{"compound": "Cd3SeTe2", "space_group": "Imm2", "system": "-1.5% biaxial strain in the (010) plane", "method": "DFT (r2SCAN)", "directionally averaged hole effective mass (harmonic mean) [m₀]": 0.217, "strain energy per atom [meV atom⁻¹]": 3.529, "mean in-plane stress (negative in compression) [GPa]": -1.032}
{"compound": "KYO2", "space_group": "R-3m", "system": "on the lattice of KBiO2", "method": "DFT (PBE)", "remark": "doubtful", "directionally averaged hole effective mass (harmonic mean) [m₀]": 1.068}